Simulation summary

The (010) surface plane of MoRuGe4 in P2_1/m (5.2 Å slab) was studied in DFT (r2SCAN), where its average DOS within approximately ±0.2 eV of the Fermi level equals 0.453 states/eV per atom.